{"compound": "CaFeC", "system": "(100)-oriented film, around 12 Å in thickness, indices relative to the ordered structure's axes, outermost Ca exchanged for Cd", "method": "DFT-LDA", "density of states within about 0.2 eV of the Fermi level [states/eV per atom]": 0.515}